First-principles data

Calculations on missing O atom near the interface of amorphous SiO2 with amorphous InGaZnO4 (5.6 Å from interface 1 in a-SiO2, coordinated by 2 Si) with hybrid DFT (HSE06) (remark: one site in one model) yield a net spin moment (charge state +2) of 0.00 μB and a shortest distance across the vacancy, Si-Si (charge state +2) of 5.07 Å.

With hybrid DFT (HSE06), we obtain for N on Se's site beside a vacancy of Se in the same plane in free-standing monolayer 2H-MoSe2 (remark: the spin is unsure; may be a broken-symmetry spin state; such sites, shapes and spins missed their lab check) a net spin moment (charge +1) of 0.0 μB.

With hybrid DFT (HSE06), we obtain for a Si dangling bond (backed by three Si, a centre of the Pb family) near the interface of SiO2 on Si(111) (1.1 Å into the Si from interface 1) (remark: one site in one model) a net spin moment (charge state +1) of 0.00 μB, a length of the Si atom's shortest bond, to Si (charge state +1) of 2.307 Å and an intrinsic atomic orbital (IAO) charge of the Si atom (charge state +1) of 0.27 e.

With hybrid DFT (HSE06), we obtain for Zn-site Ge with added H close to the a-Al2O3/a-InGaZn4O7 interface (a-InGaZn4O7 side of interface 1, d = 2.3 Å) (remark: one site in one model) a net spin moment (charge state +1) of 0.00 μB.

With hybrid DFT (HSE06), we obtain for oxygen-vacancy–hydrogen complex near the interface of an amorphous Al2O3 film on amorphous InGaZnO4 (a-Al2O3 side of interface 2, d = 2.0 Å) (remark: one site in one model) a net spin moment (charge state +1) of 0.00 μB, a length of the H atom's shortest bond, to Al (charge state +1) of 1.588 Å and an intrinsic atomic orbital (IAO) charge of the H atom (charge state +1) of -0.23 e.

Calculations on a Si dangling bond (backed by two Si and one O) with P in place of the Si near the interface of Al2O3 on Si(001) (0.6 Å inside the Si from interface 1, where its top (001) surface meets Al2O3) with hybrid DFT (HSE06) (remark: one site in one model) yield a net spin moment (charge state 0) of 0.00 μB, a length of the P atom's shortest bond, to O (charge state 0) of 1.653 Å and an intrinsic atomic orbital (IAO) charge of the P atom (charge state 0) of 0.38 e.

With hybrid DFT (HSE06), we obtain for O_i near the a-Al2O3/a-InGa3Zn2O8 interface (2.9 Å inside a-Al2O3 from interface 2, Al coordination number 4 (q = +2) and 3 (q = -2)) (remark: one site in one model) a net spin moment (charge state +1) of 1 μB, a length of the O atom's shortest bond, to Al (charge state +1) of 1.871 Å, an intrinsic atomic orbital (IAO) charge of the O atom (charge state +1) of -0.87 e and a largest Hirshfeld spin of one atom, on O (charge state +1) of 0.75 μB.

Calculations on interstitial hydrogen near the HfO2/Si(001) heterointerface (2.2 Å into the amorphous HfO2 from interface 1, the upper (001) face of Si against HfO2, bonded to 1 O at charge +1, bonded to 1 Hf + 1 Si at charge -1) with hybrid DFT (HSE06) (remark: one site in one model) yield a net spin moment (charge state +1) of 0.00 μB, a length of the H atom's shortest bond, to O (charge state +1) of 0.965 Å and an intrinsic atomic orbital (IAO) charge of the H atom (charge state +1) of 0.38 e.